Computed values

Compound, Functional, Shortest bond from adsorbate I to surface Sc [Å], Shortest bond from adsorbate I to surface Al [Å]
atomic I adsorbate/Al₃Sc(111) (mixed Al/Sc termination), rev-vdW-DF2, 2.88, 3.02